DFT results

The (11-20) facet of trigonal Al3 Cu2 Rh1 (P-3m1) (6.3 Å film) was studied in hybrid DFT (HSE06), where its density of states within about 0.2 eV of the Fermi energy equals 0.311 states/eV per atom.
Within optB88-vdW, hexagonal Ge1 Hf6 Sn2 (P-62m) is found to have a density of states within about 0.2 eV of the Fermi energy of 0.349 states/eV per atom.
Within rMS-RPBEl, a (11-20) film of HfZrBiSb (about 10 Å thick) is found to have a density of states within about 0.2 eV of the Fermi energy of 0.626 states/eV per atom.
Within DFT (r2SCAN), the (101) surface of RuCuAl4 (P4/mmm) (6.7 Å film) (remark: doubtful: the k-mesh, or the interpolation on it, may be too coarse) is found to have a density of states within about 0.2 eV of the Fermi energy of 0.491 states/eV per atom.
Within DFT (r2SCAN), tetragonal Fe1 Ru2 V5 (I4/mmm) is found to have a density of states within about 0.2 eV of the Fermi energy of 0.717 states/eV per atom.
Within MS0, the (11-20) facet of hexagonal Al3 Rh1 (P63/mmc) (6.4 Å film) is found to have a density of states within about 0.2 eV of the Fermi energy of 0.334 states/eV per atom.
Within DFT-PBEsol, orthorhombic Al4 Nb1 Ni2 Ru3 (Amm2) is found to have a density of states within about 0.2 eV of the Fermi energy of 0.524 states/eV per atom, a shear modulus (VRH average) of 97.31 GPa, a Hill-averaged Young's modulus of 252.4 GPa, a Hill-averaged Poisson ratio of 0.297, a longitudinal sound speed in the polycrystalline material of 6.562 km/s and a polycrystalline transverse sound velocity of 3.526 km/s.
The (100) surface of Ti5PtZn2 (I4/mmm) (3.8 Å film) was studied in hybrid DFT (HSE06), where its density of states within about 0.2 eV of the Fermi energy equals 0.998 states/eV per atom.
The (10-10) facet of hexagonal Ge1 Mn1 Ta1 (P-62m) (11.1 Å film) was studied in DFT-PBEsol, where its density of states within about 0.2 eV of the Fermi energy equals 0.746 states/eV per atom, its spin polarisation of the electronic states near the Fermi level equals -5.41 % and its largest on-site spin moment equals 2.656 Bohr magnetons.
Within hybrid DFT (HSE06), the (100) facet of orthorhombic Hf4 Pd1 Rh1 (Cmmm) (9.2 Å film) is found to have a density of states within about 0.2 eV of the Fermi energy of 0.497 states/eV per atom.
The (001) facet of tetragonal Ir1 Rh8 (I4/mmm) (3.8 Å film) was studied in hybrid DFT (HSE06), where its density of states within about 0.2 eV of the Fermi energy equals 1.271 states/eV per atom.
Within TM, the (010) facet of orthorhombic Bi2 Rh2 Y1 (Pmmn) (4.7 Å film) (remark: doubtful) is found to have a density of states within about 0.2 eV of the Fermi energy of 0.647 states/eV per atom.
Within r2SCAN+rVV10, the (100) facet of tetragonal Al1 La1 Mg1 Pd2 (P4/nmm) (6.4 Å film) is found to have a density of states within about 0.2 eV of the Fermi energy of 0.653 states/eV per atom.
Within DFT (LDA), tetragonal Co1 Ir8 (I4/mmm) is found to have a density of states within about 0.2 eV of the Fermi energy of 1.027 states/eV per atom.
TaCo5Al4 (P4/mmm) was studied in mBEEF, where its density of states within about 0.2 eV of the Fermi energy equals 0.322 states/eV per atom.
A (0001) film of Ti4In3 (about 12 Å thick ({0001} on the underlying hexagonal axes), with Ga for the outermost In) was studied in optB88-vdW, where its density of states within about 0.2 eV of the Fermi energy equals 1.179 states/eV per atom, its spin polarisation of the electronic states near the Fermi level equals 8.40 % and its largest on-site spin moment equals 0.855 Bohr magnetons.
The (100) facet of tetragonal Au2 Ba1 Bi1 Sb1 (P4/nmm) (7.4 Å film) was studied in hybrid DFT (HSE06), where its density of states within about 0.2 eV of the Fermi energy equals 0.289 states/eV per atom.
The (10-10) facet of hexagonal Cu1 Mg5 (P-62m) (9.2 Å film) was studied in DFT (r2SCAN), where its density of states within about 0.2 eV of the Fermi energy equals 0.377 states/eV per atom.
Within hybrid DFT (HSE06), the (010) surface of VWAsP (Pmn21) (5.7 Å film) is found to have a density of states within about 0.2 eV of the Fermi energy of 0.465 states/eV per atom.
The (10-10) facet of rhombohedral Ba1 Ni2 Si1 (R-3m) (11.6 Å film) was studied in HISS, where its density of states within about 0.2 eV of the Fermi energy equals 0.443 states/eV per atom.
Within hybrid DFT (HSE06), the (010) facet of orthorhombic Ca3 Ga2 Ge2 (Immm) (11.1 Å film) is found to have a density of states within about 0.2 eV of the Fermi energy of 0.310 states/eV per atom.
The (100) facet of tetragonal LaPt2B2C (lanthanum platinum borocarbide) (I4/mmm) (7.7 Å film) was studied in MVS, where its density of states within about 0.2 eV of the Fermi energy equals 0.429 states/eV per atom.
The (101) facet of tetragonal Mo2 Ni1 (I4/mcm) (9.2 Å film) was studied in DFT-PBEsol, where its density of states within about 0.2 eV of the Fermi energy equals 1.217 states/eV per atom.
The (11-20) surface of GeSi8C (R3m) (7.4 Å film) was studied in DFT-PBEsol, where its density of states within about 0.2 eV of the Fermi energy equals 0.256 states/eV per atom.
The (110) surface of Mg5Ag4Cu (P4/mmm) (9.1 Å film) was studied in DFT-PBEsol, where its density of states within about 0.2 eV of the Fermi energy equals 0.415 states/eV per atom.
The (100) facet of tetragonal In1 Pt2 U2 (P42/mnm) (14.8 Å film) was studied in DFT (r2SCAN), where its density of states within about 0.2 eV of the Fermi energy equals 1.052 states/eV per atom, its spin polarisation of the electronic states near the Fermi level equals 32.26 % and its largest on-site spin moment equals 2.533 Bohr magnetons.
The (010) facet of orthorhombic Al4 Ca1 Ni2 Sc1 (Amm2) (4.0 Å film) was studied in DFT-PBEsol, where its density of states within about 0.2 eV of the Fermi energy equals 0.835 states/eV per atom.
Within r2SCAN+rVV10, the (110) facet of orthorhombic La2 Rh1 Sn4 (Amm2) (4.8 Å film) is found to have a density of states within about 0.2 eV of the Fermi energy of 0.547 states/eV per atom.
The (100) surface of V2WSi2 (P4/mbm) (19.3 Å film) was studied in r2SCAN+SOC, where its density of states within about 0.2 eV of the Fermi energy equals 0.694 states/eV per atom.
The (100) facet of monoclinic Nb3 Ru5 Ti2 (C2/m) (6.5 Å film) was studied in hybrid DFT (HSE06), where its density of states within about 0.2 eV of the Fermi energy equals 0.622 states/eV per atom.
A 2D form of monoclinic Hf1 Sc1 Te4 (P2/m) (2 layers) was studied in r2SCAN+D3(BJ), where its density of states within about 0.2 eV of the Fermi energy equals 0.392 states/eV per atom.
Within DFT (r2SCAN), hcp Sn (P63/mmc) is found to have a density of states within about 0.2 eV of the Fermi energy of 0.480 states/eV per atom and an average band velocity magnitude at EF of 13.31 10⁵ m/s.